Calculations on a substitutional aluminum impurity at the silicon site (site 6 of 7) in Si7Ge6Sn [Cm, No. 8] (1-in-21 replacement) with r2SCAN (remark: doubtful: it includes the strain energy of another functional's geometry) yield a substitution energy of 0.10 eV. Calculations on the (1 0 0) surface of Cr2In [I4/mmm, No. 139] (9.0 Å thick film) with LDA yield a density of states within about 0.2 eV of the Fermi level of 0.748 states/eV per atom.